DFT results

When interstitial Rh in monoclinic HfO2 [P21/c] (net spin 1 μB at charge 0 and 0 μB at charge -1) is calculated with DD-r²SCAN (remark: one charge is never the lowest (negative U); a lower electronic state was found; one vibration describes it poorly; the host also self-traps holes; such values missed their lab check), the emission linewidth at 0 K for hole capture by the -1 charge state is 0.39 eV.